Simulation summary

## InB3N4 (P-4m2)
r2SCAN results
enthalpy of formation: -0.6 eV/atom